Compound; Symmetry; Case; Functional; Mean density of states in a window of roughly ±0.4 eV centred on E_F [states/eV per atom]
Si6C; R3m; Ge incorporated on the C sublattice (Ge(C)) (site 1 of 2), 1 in 8; HSE; 0.039